{"formula": "amorphous HfO2 surface with an OH density of 6.7 nm⁻²", "case": "reaction O-H* + MoCp2H2 → O-MoH(C5H5)2* + H2 (MoCp2H2 = bis(cyclopentadienyl)dihydridomolybdenum), 1.19 nm² cell, gas at 10 Pa", "xc": "transition-state theory on optB88-vdW//r2SCAN+rVV10", "remark": "r2SCAN+rVV10 missed its lab check on sticking probabilities; one patch of a glass that a learned potential made; with estimated vibrations", "common logarithm of the net per-site reaction rate in s⁻¹ at 150 °C, competition from other reactions ignored": -9.7, "common logarithm of the net per-site reaction rate in s⁻¹ at 250 °C, competition from other reactions ignored": -6.0, "common logarithm of the net per-site reaction rate in s⁻¹ at 350 °C, competition from other reactions ignored": -4.9, "common logarithm of the net per-site reaction rate in s⁻¹ at 450 °C, competition from other reactions ignored": -4.2}
{"formula": "bare tungsten(110)", "case": "reaction ZrCp(NMe2)3 → C11H22N3Zr* + H* (by C-H scission; ZrCp(NMe2)3 = (cyclopentadienyl)tris(dimethylamido)zirconium) at a full inhibitor layer of aniline (bound by aniline → C6H6N* + ½ H2; 2.7 per nm²), less one molecule per cell,, 1.48 nm² cell, gas at 10 Pa", "xc": "transition-state theory on optB88-vdW//r2SCAN+rVV10", "remark": "not checked against measurements; assumes that the H is carried off; with estimated vibrations", "common logarithm of the net per-site reaction rate in s⁻¹ at 150 °C, competition from other reactions ignored": 2.1, "common logarithm of the net per-site reaction rate in s⁻¹ at 250 °C, competition from other reactions ignored": 0.4, "common logarithm of the net per-site reaction rate in s⁻¹ at 350 °C, competition from other reactions ignored": -0.8}
{"formula": "amorphous Al2O3 with 7.2 OH per nm²", "case": "reaction O-H* + MoO2Cl2 → O-MoO2Cl* + HCl at a full inhibitor layer of (dimethylamino)dimethyl(3,3,3-trifluoropropyl)silane (bound by SiMe2(C2H4CF3)(NMe2) + H* → SiC5H10F3* + C2H7N; 1.8 per nm²), 1.11 nm² cell, gas at 10 Pa", "xc": "transition-state theory on ωB97M-V//r2SCAN+rVV10", "remark": "not checked against measurements; from a constrained structure, not a true saddle; one patch of a glass that a learned potential made; the separated products may be too high; the slab has a lower form; with estimated vibrations", "common logarithm of the net per-site reaction rate in s⁻¹ at 250 °C, competition from other reactions ignored": -6.3, "common logarithm of the net per-site reaction rate in s⁻¹ at 400 °C, competition from other reactions ignored": -5.4, "common logarithm of the net per-site reaction rate in s⁻¹ at 550 °C, competition from other reactions ignored": -4.7}
{"formula": "amorphous SiO2 with 4.1 OH per nm²", "case": "reaction [C2H3O2]* + Mo(MeCp)(CO)2(NO) → [C2H3O2]Mo(MeCp)(CO)(NO)* + CO (Mo(MeCp)(CO)2(NO) = dicarbonyl(methylcyclopentadienyl)(nitrosyl)molybdenum) at a full inhibitor layer of acetic acid (bound by AcOH + OH* → C2H3O2* + H2O; 3.4 per nm²), 1.45 nm² cell, gas at 10 Pa", "xc": "transition-state theory on HSE06-D3(BJ)//r2SCAN+rVV10", "remark": "not checked against measurements; from a constrained structure, not a true saddle; one patch of a glass that a learned potential made; the slab has a lower form; with estimated vibrations", "common logarithm of the net per-site reaction rate in s⁻¹ at 150 °C, competition from other reactions ignored": -11.6, "common logarithm of the net per-site reaction rate in s⁻¹ at 250 °C, competition from other reactions ignored": -9.6, "common logarithm of the net per-site reaction rate in s⁻¹ at 350 °C, competition from other reactions ignored": -8.2}
{"formula": "amorphous InGaZnO4 with 6.9 OH per nm²", "case": "reaction MoF6 → MoF5* + F* (with one of the surface's O pulled off it and onto the Mo), 1.16 nm² cell, gas at 10 Pa", "xc": "transition-state theory on HSE06-D3(BJ)//r2SCAN+rVV10", "remark": "r2SCAN+rVV10 missed its lab check on sticking probabilities; a lower, reacted state exists; an approximate top, which may be no true saddle; includes a rearrangement of the surface; one patch of a glass that a learned potential made; other bonds change too; the product can fall back, so it assumes a further step that takes 1 s; the saddle covers only part of the step; the saddle may be that of another motion; the slab has a lower form; with estimated vibrations", "common logarithm of the net per-site reaction rate in s⁻¹ at 150 °C, competition from other reactions ignored": 4.2, "common logarithm of the net per-site reaction rate in s⁻¹ at 250 °C, competition from other reactions ignored": 4.0, "common logarithm of the net per-site reaction rate in s⁻¹ at 350 °C, competition from other reactions ignored": 3.7, "common logarithm of the net per-site reaction rate in s⁻¹ at 450 °C, competition from other reactions ignored": 3.4}
{"formula": "a-MoO3 surface (4.1 OH nm⁻²) representing the native oxide of molybdenum", "case": "reaction O-H* + Ru(PhEt)(Et-chd) → O-Ru(PhEt)(Et-chd·H)* (Ru(PhEt)(Et-chd) = (1-ethyl-1,4-cyclohexadiene)(ethylbenzene)ruthenium), 1.46 nm² cell, gas at 10 Pa", "xc": "transition-state theory on r2SCAN+rVV10", "remark": "this method missed its lab check on sticking probabilities; a lower path may exist; an upper limit; from a constrained structure, not a true saddle; one patch of a glass that a learned potential made; the product can fall back, so it assumes a further step that takes 1 s; with estimated vibrations", "common logarithm of the net per-site reaction rate in s⁻¹ at 150 °C, competition from other reactions ignored": -11.6, "common logarithm of the net per-site reaction rate in s⁻¹ at 250 °C, competition from other reactions ignored": -7.0, "common logarithm of the net per-site reaction rate in s⁻¹ at 350 °C, competition from other reactions ignored": -4.9, "common logarithm of the net per-site reaction rate in s⁻¹ at 450 °C, competition from other reactions ignored": -4.5}
{"formula": "Ru(0001) at full monolayer H* coverage on fcc sites", "case": "reaction HfCp(NMe2)3 → Hf(C5H5)(NMe2)2* + NMe2* (HfCp(NMe2)3 = (cyclopentadienyl)tris(dimethylamido)hafnium), 1.01 nm² cell, gas at 10 Pa", "xc": "transition-state theory on r2SCAN+rVV10", "remark": "this method missed its lab check on sticking probabilities; a lower, reacted state exists; an approximate top, which may be no true saddle; another reaction may be faster; crowded by its periodic images; the product can fall back, so it assumes a further step that takes 1 s; with estimated vibrations", "common logarithm of the net per-site reaction rate in s⁻¹ at 350 °C, competition from other reactions ignored": -16.3, "common logarithm of the net per-site reaction rate in s⁻¹ at 450 °C, competition from other reactions ignored": -16.5}
{"formula": "Si(110), with one H on each top Si atom", "case": "reaction Si-H* + MoOCl4 → Si-(MoOCl4·H)*, 1.25 nm² cell, gas at 10 Pa", "xc": "transition-state theory on optB88-vdW//r2SCAN+rVV10", "remark": "r2SCAN+rVV10 missed its lab check on sticking probabilities; an electron probably moves on adsorption; the path was followed in a higher electronic state; the product can fall back, so it assumes a further step that takes 1 s; with estimated vibrations", "common logarithm of the net per-site reaction rate in s⁻¹ at 150 °C, competition from other reactions ignored": -7.1, "common logarithm of the net per-site reaction rate in s⁻¹ at 250 °C, competition from other reactions ignored": -7.8, "common logarithm of the net per-site reaction rate in s⁻¹ at 350 °C, competition from other reactions ignored": -8.3, "common logarithm of the net per-site reaction rate in s⁻¹ at 450 °C, competition from other reactions ignored": -8.6}
{"formula": "bare molybdenum(110)", "case": "reaction Ru(tmm)(CO)3 → Ru(tmm)(CO)2* + CO* (Ru(tmm)(CO)3 = tricarbonyl(trimethylenemethane)ruthenium) at a full inhibitor layer of acetylacetone (enol) (bound by Hacac → C5H7O2* + ½ H2; 3.3 per nm²), less one molecule per cell,, 1.54 nm² cell, gas at 10 Pa", "xc": "transition-state theory on r2SCAN+rVV10", "remark": "not checked against measurements; from a constrained structure, not a true saddle; the product can fall back, so it assumes a further step that takes 1 s; the top may be a constrained point on the way into the layer; the top may be too high; with estimated vibrations", "common logarithm of the net per-site reaction rate in s⁻¹ at 150 °C, competition from other reactions ignored": -0.5, "common logarithm of the net per-site reaction rate in s⁻¹ at 250 °C, competition from other reactions ignored": -1.0, "common logarithm of the net per-site reaction rate in s⁻¹ at 350 °C, competition from other reactions ignored": -2.8}
{"formula": "β-Si3N4(0001) with 6.0 OH and 6.0 NH per nm², carrying the product of O-H* + Ru(dmpd)2 → O-Ru(dmpd)* + Hdmpd", "case": "reaction Ru(dmpd)* + H2 → RuH* + Hdmpd, 1.50 nm² cell, gas at 10 Pa", "xc": "transition-state theory on ωB97M-V//r2SCAN+rVV10", "remark": "not checked against measurements; a spin crossing wasn't calculated; the precursor's own reaction is doubtful; the product can fall back, so it assumes a further step that takes 1 s; the saddle may be that of another motion; the slab has a lower form", "common logarithm of the net per-site reaction rate in s⁻¹ at 150 °C, competition from other reactions ignored": -11.0, "common logarithm of the net per-site reaction rate in s⁻¹ at 250 °C, competition from other reactions ignored": -11.0, "common logarithm of the net per-site reaction rate in s⁻¹ at 350 °C, competition from other reactions ignored": -9.6, "common logarithm of the net per-site reaction rate in s⁻¹ at 450 °C, competition from other reactions ignored": -7.0}
{"formula": "bare TiN(100)", "case": "reaction Ru(EtCp)(NC4H4) → C11H12NRu* + H* (by C-H scission, on the surface's metal atoms; Ru(EtCp)(NC4H4) = (ethylcyclopentadienyl)(pyrrolyl)ruthenium), 1.16 nm² cell, gas at 10 Pa", "xc": "transition-state theory on optB88-vdW//r2SCAN+rVV10", "remark": "r2SCAN+rVV10 missed its lab check on sticking probabilities; a lower, reacted state exists; a structure isn't fully relaxed; assumes that the H is carried off", "common logarithm of the net per-site reaction rate in s⁻¹ at 150 °C, competition from other reactions ignored": -9.5, "common logarithm of the net per-site reaction rate in s⁻¹ at 250 °C, competition from other reactions ignored": -5.1, "common logarithm of the net per-site reaction rate in s⁻¹ at 350 °C, competition from other reactions ignored": -2.1, "common logarithm of the net per-site reaction rate in s⁻¹ at 450 °C, competition from other reactions ignored": 0.0}
{"formula": "AlN(0001), with NH2 on three in four of the top Al atoms and NH3 on the rest, carrying the product of RuCpEt(CO)2 → Ru(C5H5)Et(CO)* + CO", "case": "reaction Ru(C5H5)Et(CO)* + H2 → Ru(C5H5)Et(CO)(H2) (which leaves the surface, with the co-reactant's H-H bond parted), 1.00 nm² cell, gas at 10 Pa", "xc": "transition-state theory on ωB97M-V//r2SCAN+rVV10", "remark": "not checked against measurements; the polar slab has an unscreened field; the precursor's own reaction is doubtful", "common logarithm of the net per-site reaction rate in s⁻¹ at 150 °C, competition from other reactions ignored": -2.6, "common logarithm of the net per-site reaction rate in s⁻¹ at 250 °C, competition from other reactions ignored": -1.2, "common logarithm of the net per-site reaction rate in s⁻¹ at 350 °C, competition from other reactions ignored": -0.2, "common logarithm of the net per-site reaction rate in s⁻¹ at 450 °C, competition from other reactions ignored": 0.6}
{"formula": "a-Ta2O5 (4.7 OH nm⁻²) bearing O-Mo(C6H6)(C6H6·H)* from O-H* + Mo(C6H6)2 → O-Mo(C6H6)(C6H6·H)*", "case": "reaction Mo(C6H6)(C6H6·H)* + H2 → MoH(C6H6)(C6H6·H)* + H* (with that H on an atom that held the fragment), 1.27 nm² cell, gas at 10 Pa", "xc": "transition-state theory on HSE06-D3(BJ)//r2SCAN+rVV10", "remark": "not checked against measurements; a by-product's leaving isn't counted; a lower path may exist; a product has no bond to the surface, and might desorb; its electronic state is in doubt; one patch of a glass that a learned potential made; other bonds change too; the product can fall back, so it assumes a further step that takes 1 s; the slab has a lower form; with estimated vibrations", "common logarithm of the net per-site reaction rate in s⁻¹ at 150 °C, competition from other reactions ignored": -11.4, "common logarithm of the net per-site reaction rate in s⁻¹ at 250 °C, competition from other reactions ignored": -9.3, "common logarithm of the net per-site reaction rate in s⁻¹ at 350 °C, competition from other reactions ignored": -9.4, "common logarithm of the net per-site reaction rate in s⁻¹ at 450 °C, competition from other reactions ignored": -9.5}
{"formula": "amorphous RuO2 film on Ru(0001) bearing 3.8 OH/nm² (model of the native oxide on Ru)", "case": "reaction Ru(EtCp)2 → C14H17Ru* + H* (by C-H scission; Ru(EtCp)2 = bis(ethylcyclopentadienyl)ruthenium) at a full inhibitor layer of (dimethylamino)trimethylsilane (bound by SiMe3(NMe2) + H* → SiC3H9* + C2H7N; 2.5 per nm²), 1.57 nm² cell, gas at 10 Pa", "xc": "transition-state theory on rev-vdW-DF2//r2SCAN+rVV10", "remark": "not checked against measurements; a product has no bond to the surface, and might desorb; from a constrained structure, not a true saddle; its electronic state is in doubt; one patch of a glass that a learned potential made; the product can fall back, so it assumes a further step that takes 1 s; with estimated vibrations", "common logarithm of the net per-site reaction rate in s⁻¹ at 150 °C, competition from other reactions ignored": -33.9, "common logarithm of the net per-site reaction rate in s⁻¹ at 250 °C, competition from other reactions ignored": -30.2, "common logarithm of the net per-site reaction rate in s⁻¹ at 350 °C, competition from other reactions ignored": -27.7}
{"formula": "hydroxylated wz-ZnO(0001) slab with a bridging OH surface density of 5.6 nm⁻²", "case": "reaction O-H* + MoCl5 → O-MoCl4* + HCl, 1.08 nm² cell, gas at 10 Pa", "xc": "transition-state theory on optB88-vdW//r2SCAN+rVV10", "remark": "r2SCAN+rVV10 missed its lab check on sticking probabilities; a higher saddle may lie on the way; includes a rearrangement of the surface; the polar slab has an unscreened field; the saddle may be that of another motion; with estimated vibrations", "common logarithm of the net per-site reaction rate in s⁻¹ at 150 °C, competition from other reactions ignored": -5.0, "common logarithm of the net per-site reaction rate in s⁻¹ at 250 °C, competition from other reactions ignored": -1.5, "common logarithm of the net per-site reaction rate in s⁻¹ at 350 °C, competition from other reactions ignored": 0.9, "common logarithm of the net per-site reaction rate in s⁻¹ at 450 °C, competition from other reactions ignored": 2.6}
{"formula": "bare (100) face of TiC", "case": "reaction Hf(NEtMe)4 → C12H31HfN4* + H* (by C-H scission; Hf(NEtMe)4 = tetrakis(ethylmethylamido)hafnium), 1.21 nm² cell, gas at 10 Pa", "xc": "transition-state theory on rev-vdW-DF2//r2SCAN+rVV10", "remark": "this method missed its lab check on sticking probabilities; crowded by its periodic images; the product can fall back, so it assumes a further step that takes 1 s", "common logarithm of the net per-site reaction rate in s⁻¹ at 150 °C, competition from other reactions ignored": -1.7, "common logarithm of the net per-site reaction rate in s⁻¹ at 250 °C, competition from other reactions ignored": -2.4, "common logarithm of the net per-site reaction rate in s⁻¹ at 350 °C, competition from other reactions ignored": -5.0, "common logarithm of the net per-site reaction rate in s⁻¹ at 450 °C, competition from other reactions ignored": -6.9}
{"formula": "amorphous Si2N2O surface terminated with 1.7 NH2, 3.4 OH and 3.4 NH groups per nm²", "case": "reaction N-H* + Ru(PhEt)(Et-chd) → N-Ru(Et-chd)(PhEt·H)* (Ru(PhEt)(Et-chd) = (1-ethyl-1,4-cyclohexadiene)(ethylbenzene)ruthenium), 1.18 nm² cell, gas at 10 Pa", "xc": "transition-state theory on optB88-vdW//r2SCAN+rVV10", "remark": "r2SCAN+rVV10 missed its lab check on sticking probabilities; a lower path may exist; crowded by its periodic images; its edge-sharing tetrahedra may be unusually reactive; one patch of a glass that a learned potential made; the product can fall back, so it assumes a further step that takes 1 s; the slab has a lower form; with estimated vibrations", "common logarithm of the net per-site reaction rate in s⁻¹ at 150 °C, competition from other reactions ignored": -18.5, "common logarithm of the net per-site reaction rate in s⁻¹ at 250 °C, competition from other reactions ignored": -18.0, "common logarithm of the net per-site reaction rate in s⁻¹ at 350 °C, competition from other reactions ignored": -17.7, "common logarithm of the net per-site reaction rate in s⁻¹ at 450 °C, competition from other reactions ignored": -17.5}
{"formula": "bare Pt(111)", "case": "reaction MoO2Cl2 → MoO2Cl* + Cl* at a full inhibitor layer of acetic acid (bound by AcOH → C2H3O2* + ½ H2; 7.2 per nm²), less one molecule per cell,, 1.67 nm² cell, gas at 10 Pa", "xc": "transition-state theory on r2SCAN+rVV10", "remark": "not checked against measurements; an inhibitor lifts off the surface, over an unknown barrier; from a constrained structure, not a true saddle; includes a rearrangement of the surface; the inhibitors move aside, over an unknown barrier; the product can fall back, so it assumes a further step that takes 1 s; the top may be a constrained point on the way into the layer; with estimated vibrations", "common logarithm of the net per-site reaction rate in s⁻¹ at 250 °C, competition from other reactions ignored": -5.8, "common logarithm of the net per-site reaction rate in s⁻¹ at 400 °C, competition from other reactions ignored": -7.4, "common logarithm of the net per-site reaction rate in s⁻¹ at 550 °C, competition from other reactions ignored": -8.4}
{"formula": "bare cobalt(0001)", "case": "reaction Hf(OiPr)4 → Hf(OiPr)3* + OiPr* (Hf(OiPr)4 = tetraisopropoxohafnium), 1.47 nm² cell, gas at 10 Pa", "xc": "transition-state theory on r2SCAN+rVV10", "remark": "this method missed its lab check on sticking probabilities; the product can fall back, so it assumes a further step that takes 1 s", "common logarithm of the net per-site reaction rate in s⁻¹ at 150 °C, competition from other reactions ignored": 3.4, "common logarithm of the net per-site reaction rate in s⁻¹ at 250 °C, competition from other reactions ignored": 3.0, "common logarithm of the net per-site reaction rate in s⁻¹ at 350 °C, competition from other reactions ignored": 2.8, "common logarithm of the net per-site reaction rate in s⁻¹ at 450 °C, competition from other reactions ignored": 2.5}
{"formula": "amorphous TiO2 surface with an OH density of 4.1 nm⁻²", "case": "reaction Ru(acac)2(CO)2 → Ru(acac)(CO)2* + acac* (Ru(acac)2(CO)2 = bis(acetylacetonato)dicarbonylruthenium), 1.46 nm² cell, gas at 10 Pa", "xc": "transition-state theory on r2SCAN+rVV10", "remark": "this method missed its lab check on sticking probabilities; a lower, reacted state exists; one patch of a glass that a learned potential made; the product can fall back, so it assumes a further step that takes 1 s; the saddle may be that of another motion", "common logarithm of the net per-site reaction rate in s⁻¹ at 150 °C, competition from other reactions ignored": -5.6, "common logarithm of the net per-site reaction rate in s⁻¹ at 250 °C, competition from other reactions ignored": -7.9, "common logarithm of the net per-site reaction rate in s⁻¹ at 350 °C, competition from other reactions ignored": -9.4, "common logarithm of the net per-site reaction rate in s⁻¹ at 450 °C, competition from other reactions ignored": -10.5}
{"formula": "Cu2O(100) with 5.6 bridging OH per nm² (a model of copper's native oxide), carrying the product of O-H* + Ru(acac)2(CO)2 → O-Ru(acac)(CO)2* + Hacac", "case": "reaction Ru(acac)(CO)2* + H2 → RuH(CO)2* + Hacac, 1.43 nm² cell, gas at 10 Pa", "xc": "transition-state theory on rev-vdW-DF2//r2SCAN+rVV10", "remark": "not checked against measurements; a lower path may exist; the precursor's own reaction is doubtful; the reference surface relaxed to a lower form; the surface rearranged as it relaxed", "common logarithm of the net per-site reaction rate in s⁻¹ at 150 °C, competition from other reactions ignored": -7.6, "common logarithm of the net per-site reaction rate in s⁻¹ at 250 °C, competition from other reactions ignored": -5.7, "common logarithm of the net per-site reaction rate in s⁻¹ at 350 °C, competition from other reactions ignored": -4.5, "common logarithm of the net per-site reaction rate in s⁻¹ at 450 °C, competition from other reactions ignored": -3.5}
{"formula": "native cobalt oxide, modelled as wurtzite CoO(0001) with 5.7 bridging OH/nm²", "case": "reaction O-H* + MoO2Cl2 → O-MoO2Cl* + HCl at a full inhibitor layer of 3-hexyne (bound by hexyne + H* → C6H11*; 2.8 per nm²), less one molecule per cell,, 1.40 nm² cell, gas at 10 Pa", "xc": "transition-state theory on optB88-vdW//r2SCAN+rVV10", "remark": "not checked against measurements; other bonds change too; this method nearly closes the oxide's gap; with estimated vibrations", "common logarithm of the net per-site reaction rate in s⁻¹ at 250 °C, competition from other reactions ignored": 4.2, "common logarithm of the net per-site reaction rate in s⁻¹ at 400 °C, competition from other reactions ignored": 4.2, "common logarithm of the net per-site reaction rate in s⁻¹ at 550 °C, competition from other reactions ignored": 4.1}
{"formula": "bare copper(111)", "case": "reaction CH3O3S* → CH3O2S* + O* at a full inhibitor layer of methanesulfonic acid (bound by MeSO3H → CH3SO3* + ½ H2; 5.4 per nm²), 1.48 nm² cell", "xc": "transition-state theory on r2SCAN+rVV10", "remark": "this method missed its lab check on layers' densities and losses; faster ways of decomposing weren't searched; other bonds change too; the initial surface has a lower form; the product can fall back, so it assumes a further step that takes 1 s; the products may lie far above their lowest places; with estimated vibrations", "common logarithm of the net per-site reaction rate in s⁻¹ at 150 °C, competition from other reactions ignored": -7.5, "common logarithm of the net per-site reaction rate in s⁻¹ at 250 °C, competition from other reactions ignored": -6.0, "common logarithm of the net per-site reaction rate in s⁻¹ at 350 °C, competition from other reactions ignored": -5.1, "common logarithm of the net per-site reaction rate in s⁻¹ at 450 °C, competition from other reactions ignored": -4.4}
{"formula": "hexagonal La2O3(0001) surface with a hydroxyl density of 10.0 OH/nm²", "case": "reaction [C4H9S]* + Ru(EtCp)2 → EtCp* + [C4H9S]Ru(EtCp) (Ru(EtCp)2 = bis(ethylcyclopentadienyl)ruthenium) at a full inhibitor layer of butanethiol (bound by BuSH + OH* → C4H9S* + H2O; 5.8 per nm²), less one molecule per cell,, 1.20 nm² cell, gas at 10 Pa", "xc": "transition-state theory on HSE06-D3(BJ)//r2SCAN+rVV10", "remark": "not checked against measurements; from a constrained structure, not a true saddle; other bonds change too; the final products' energy is unknown; the slab has a lower form; the surface has many forms, and lower ones may exist; with estimated vibrations", "common logarithm of the net per-site reaction rate in s⁻¹ at 150 °C, competition from other reactions ignored": -68.4, "common logarithm of the net per-site reaction rate in s⁻¹ at 250 °C, competition from other reactions ignored": -55.7, "common logarithm of the net per-site reaction rate in s⁻¹ at 350 °C, competition from other reactions ignored": -47.0}